{"formula": "Zr2CO", "sg": "No. 166", "case": "in the unit cell of Zr2CN", "xc": "DFT (LDA)", "electronic DOS in a window of about ±0.2 eV centered on the Fermi energy [states/eV per atom]": 0.293, "⟨vF⟩ [10⁵ m/s]": 7.167}
{"formula": "intermetallic AuZn5", "sg": "No. 189", "xc": "r²SCAN+SOC", "electronic DOS in a window of about ±0.2 eV centered on the Fermi energy [states/eV per atom]": 0.160}
{"formula": "mercury thallium fluoride HgTlF6", "sg": "No. 2", "xc": "HSE06+D3(BJ)", "electronic DOS in a window of about ±0.2 eV centered on the Fermi energy [states/eV per atom]": 0.529}
{"formula": "Ag2RhCu", "sg": "P4mm", "xc": "DFT (LDA)", "electronic DOS in a window of about ±0.2 eV centered on the Fermi energy [states/eV per atom]": 1.036, "⟨vF⟩ [10⁵ m/s]": 3.035, "maximum spin magnetic moment on a single atom [Bohr magnetons]": 0.000}
{"formula": "intermetallic Sr3CaMg2", "sg": "No. 123", "xc": "DFT-r2SCAN", "electronic DOS in a window of about ±0.2 eV centered on the Fermi energy [states/eV per atom]": 0.940, "Drude plasma energy ħω_p averaged over directions [eV]": 3.617, "ab-plane unscreened plasma frequency [eV]": 3.775, "directionally averaged resistivity–mean free path product [10⁻¹⁶ Ω m²]": 18.55, "basal-plane ρλ [10⁻¹⁶ Ω m²]": 17.67, "c-axis resistivity–mean free path product [10⁻¹⁶ Ω m²]": 20.60}
{"formula": "intermetallic Fe2RuIn3", "sg": "No. 123", "xc": "DFT-r2SCAN", "electronic DOS in a window of about ±0.2 eV centered on the Fermi energy [states/eV per atom]": 0.579, "near-EF spin polarization [%]": -39.50, "maximum spin magnetic moment on a single atom [Bohr magnetons]": 2.694}
{"formula": "FeB-type hafnium monosilicide", "case": "biaxial ε∥ = +1.5%, (100) plane", "xc": "TASK", "electronic DOS in a window of about ±0.2 eV centered on the Fermi energy [states/eV per atom]": 0.188}
{"formula": "intermetallic HfTaNbMo3", "sg": "No. 35", "xc": "DFT-HSE06", "electronic DOS in a window of about ±0.2 eV centered on the Fermi energy [states/eV per atom]": 0.745}
{"formula": "AlB3N3Sb", "sg": "No. 160", "case": "in the unit cell of AlB3N3As", "xc": "LAK", "electronic DOS in a window of about ±0.2 eV centered on the Fermi energy [states/eV per atom]": 0.128}
{"formula": "CuO", "sg": "P42/mmc", "case": "-1.6% uniaxial strain along [100]", "xc": "DFT (LDA)", "electronic DOS in a window of about ±0.2 eV centered on the Fermi energy [states/eV per atom]": 0.562, "⟨vF⟩ [10⁵ m/s]": 2.960, "strain energy Es [meV/atom]": 1.439, "σ_uniaxial (tensile > 0) [GPa]": -2.753}
{"formula": "intermetallic IrRh2", "sg": "No. 164", "xc": "HISS", "electronic DOS in a window of about ±0.2 eV centered on the Fermi energy [states/eV per atom]": 0.756, "⟨vF⟩ [10⁵ m/s]": 7.295}
{"formula": "In2B2P3As", "sg": "No. 115", "xc": "DFT-PBEsol", "electronic DOS in a window of about ±0.2 eV centered on the Fermi energy [states/eV per atom]": 0.152, "Hill-averaged shear modulus GH [GPa]": 27.52, "Hill Young's modulus EH [GPa]": 75.35, "stiffness matrix element C11 [GPa]": 127.4, "stiffness matrix element C12 [GPa]": 83.63, "stiffness matrix element C13 [GPa]": 67.92}